compound  space group  functional  remark  result
Hg1 I4 Sn2  R-3m, rhombohedral  r²SCAN+rVV10 shifted to the HSE06 gap  -  refractive index at long wavelengths 2.66; electronic permittivity 7.07; refractive index at 589 nm 3.02; birefringence at long wavelengths 0.011; birefringence at 589 nm 0.055; onset of direct absorption at 1 per μm 2.40 eV
VCo2Rh  P4/mmm  r2SCAN  metallic, and in good metals electrons carry most of the heat  bulk over shear modulus 1.80; longitudinal sound speed 6.21 km/s; transverse sound speed 3.51 km/s; mean sound speed 3.90 km/s; Debye temperature 506 K; minimum lattice thermal conductivity 1.4 W/(m K)